Q: What does PET-OMAD-S+D3(BJ) (machine-learned potential) give for ordered Sc0.5In0.5N (space group R-3m, No. 166)?
A: The bulk modulus B0 is 198 GPa.